When Ag1 I4 Li1 Pb1 (Imma, #74) is calculated with r²SCAN+rVV10, the formation energy is -0.76 eV per atom.
We ran r²SCAN+U on NiGeTeO6 (P-31c) and found that its sizes of spin moments (with spin-orbit coupling, Ni) is 1.76 μB.
When Ga4 Mg1 Pt2 Y1 (Amm2, #38) is calculated with r²SCAN, the permittivity at 633 nm (ε1) is -0.48 and the permittivity at 633 nm (ε2) is 20.
We ran r²SCAN on Al1 C1 Sm3 (Pm-3m, #221) and found that its electrons per atom (filled shells, Sm 5d) is 2.0, its band centre from the Fermi level (filled shells, Sm 5d) is -1.58 eV, its electrons per atom (filled shells, Al 3p) is 2.5, its band centre from the Fermi level (filled shells, Al 3p) is -0.88 eV, its electrons per atom (filled shells, C 2p) is 3.2 and its band centre from the Fermi level (filled shells, C 2p) is -1.76 eV.
We ran r²SCAN on CaCu2Si (R3m) and found that its formation energy is -0.29 eV per atom.
When Ni (R-3m, #166) is calculated with r²SCAN, the mean Bader basin volume (Ni) is 10.6 Å³.
We ran r²SCAN on Ba2 Ga1 Pd1 Zn6 (R-3m, #166) and found that its mean interband ε2 from 800 to 2500 nm is 41.
When C5H14Cl2N2O3Pt (P-1, #2) is calculated with r²SCAN + spin-orbit coupling, the r2SCAN gap with the coupling is 2.56 eV.
We ran r²SCAN+rVV10 on In7Sn2Bi3 (P2/m) and found that its states at the Fermi level per eV per atom of its element (In 5s) is 0.12, its states at the Fermi level per eV per atom of its element (In 5p) is 0.27, its states at the Fermi level per eV per atom of its element (Sn 5s) is 0.060, its states at the Fermi level per eV per atom of its element (Sn 5p) is 0.48, its states at the Fermi level per eV per atom of its element (Bi 6s) is 0.037 and its states at the Fermi level per eV per atom of its element (Bi 6p) is 0.44.
We ran r²SCAN on As1 Ni1 Sc1 (F-43m, #216) and found that its energy above hull is 7 meV/atom, its cohesive energy is 4.93 eV/atom and its density is 6.10 g/cm³.
We ran r²SCAN+U shifted to the HSE06 gap on Mn1 O6 Ta2 (P42/mnm, #136) and found that its refractive index at 589 nm (across c) is 2.28 and its refractive index at 589 nm (along c) is 2.29.
We ran r²SCAN on Sc1 Ti1 Zr4 (P-1, #2) and found that its formation energy is 0.07 eV per atom.
When Al3 Co4 Mn1 (Pmmm, #47) is calculated with r²SCAN, the formation energy is -0.43 eV per atom.
We ran r²SCAN on C1 Pu1 Ru2 Si1 (Cmcm, #63) and found that its magnetic moment is 0.00 μB per atom.
We ran r²SCAN+rVV10 shifted to the HSE06 gap on C15H13N5O2 (Pc, #7) and found that its refractive index at long wavelengths is 1.83, its electronic permittivity is 3.34, its refractive index at 589 nm is 1.91, its birefringence at long wavelengths is 0.289, its birefringence at 589 nm is 0.348 and its Abbe number is 13.
We ran r²SCAN on Al1 Cu2 Hf2 In1 Rh2 (P-4m2, #115) and found that its resistivity times mean free path along worst axis is 13.0 ×10⁻¹⁶ Ω m².
When Au5 Sb2 Sn2 (C2/m, #12) is calculated with r²SCAN+rVV10, the volume is 23.6 Å³ per atom.
We ran HSE on Mn3 O16 Sn2 Ti3 (Cm, #8) and found that its calculated least direct gap is 3.46 eV and its calculated band gap with spin-orbit coupling is 3.37 eV.
We ran r²SCAN on the Mössbauer hyperfine parameters of 119Sn in C2 Sb1 Sn1 Ti4 (P-6m2, #187) and found that its isomer shift against CaSnO3 or SnO2 (Sn) is 2.05 mm/s, its quadrupole splitting (Sn) is 2.51 mm/s, its field gradient Vzz (Sn) is -30.3 ×10²¹ V/m² and its field gradient's asymmetry (Sn) is 0.00.
We ran r²SCAN on Ca1 Ir4 Si3 (P4/mmm, #123) and found that its states at the Fermi level is 0.33 per eV per atom.
We ran r²SCAN on Pt1 Rh5 Ti2 (Pbam, #55) and found that its nearest neighbours (Ti–Rh) is 2.67 Å, its nearest neighbours (Rh–Rh) is 2.70 Å and its nearest neighbours (Rh–Pt) is 2.71 Å.
We ran r²SCAN on La5 Si2 Sn1 (I4/mcm, #140) and found that its electrons per atom (filled shells, Sn 5p) is 3.0, its band centre from the Fermi level (filled shells, Sn 5p) is -1.73 eV, its electrons per atom (filled shells, Si 3p) is 2.8 and its band centre from the Fermi level (filled shells, Si 3p) is -2.04 eV.
When H15 Pa4 (I-43d, #220) is calculated with r²SCAN, the states at the Fermi level per eV per atom of its element (Pa 6d) is 0.14, the states at the Fermi level per eV per atom of its element (Pa 5f) is 1.14 and the states at the Fermi level per eV per atom of its element (H 1s) is 0.003.
We ran HSE on Fe1 Li2 O4 Sc1 (Imma, #74) and found that its sizes of the largest moments within atomic spheres (Fe) is 4.04 μB and its sizes of the largest moments within atomic spheres (O) is 0.22 μB.